Simulation summary

| compound | symmetry | case | functional | remark | calculated band gap [eV] | experimental value |
|---|---|---|---|---|---|---|
| GaAl4As5 | I-4m2 | - | hybrid DFT (HSE06) | - | 2.09 | - |
| Dy₂SbO₂ | I4/mmm, tetragonal | - | DFT (r2SCAN) | - | 0.00 | - |
| SiS₂ | P4₂/nmc, tetragonal | with the lattice vectors of GeS₂ | B3PW91 | - | 2.99 | - |
| TaW₃S₅Te₃ | Pm, monoclinic | - | MS-B86bl | - | 0.00 | - |
| Ag4Zn2TiGeS8 | C2 | - | hybrid DFT (HSE06) | - | 2.48 | - |
| CaCuO₂ | P4/mmm, tetragonal | +3.6% shear deformation between [001] and [100] | LAK | - | 0.00 | unstrained CaCuO2 (P4/mmm): band gap 1.5 eV |
| Al₈PAs₃Sb₄ | C2, monoclinic | +1.5% uniaxial deformation along [010] | optB88-vdW | - | 1.34 | - |
| Be₅Fe | F-43m, cubic | - | DFT (r2SCAN) | - | 0.00 | - |
| Fe₃GaN | Cmcm, orthorhombic | - | HSE12s | doubtful: it relaxed to a cell whose proportions differ from the given one's by over 8% | 0.00 | - |
| In₃Al₃As₄P₂ | Cm, monoclinic | P = 0.5 GPa | hybrid DFT (HSE06) | - | 1.71 | - |
| PuS | P6₃/mmc, hexagonal | starting from the NiAs-type structure | DFT (PBEsol) | - | 0.00 | PuS (Fm-3m): band gap 0.24 eV |
| ferroelectric orthorhombic HfO₂ | - | +2.25% shear deformation between [010] and [001] | HISS+SOC | - | 6.90 | unstrained HfO2 (phase not stated): band gap 5.5 eV (approximate) |
| In₄Al₂P₃Sb₂As | R3, rhombohedral | -2.25% biaxial strain in (10-10), no Poisson relaxation | PBEsol0 | - | 1.19 | - |
| C18H10O4 | P-1 | - | SCC-DFTB+LJ (tight binding) | - | 1.83 | - |
| MgCdSn₄O₆ | Pm, monoclinic | (001) plane strained biaxially by -1% | r2SCAN+D3(BJ) | doubtful: the gap is so narrow that the bands may be crossed or inverted | 0.12 | - |
| LiN₃ | R-3m, rhombohedral | +3.38% shear deformation between [0001] and [1-100] | hybrid DFT (HSE06) | - | 4.72 | - |
| In2TeS | Ima2 | +1.2% biaxial strain in the (001) plane | DFT (r2SCAN) | - | 0.27 | - |
| CrNiF6 | R-3 | -1% biaxial strain in the (0001) plane | hybrid DFT (HSE06) | - | 2.69 | - |
| TaZn₇ | Fm-3m, cubic | - | AM05 | - | 0.00 | - |
| VPtSe₃Te | Cm, monoclinic | - | HSE06+D3(BJ) | - | 0.00 | - |
| 4H-SiC | P63mc | - | DD-r2SCANH | - | 3.45 | band gap 3.26 eV (4H, 300 K) |
| C₆H₂B₂F₂Se₄ | P-1, triclinic | - | rVV10 | - | 2.68 | - |
| Mn₆Fe₃Co₂Ni | Cc, monoclinic | - | HSEsol | - | 0.00 | - |
| C4HN5 | P21/c | +1.5% uniaxial strain along [100] | HSE06+D3(BJ) | - | 5.20 | - |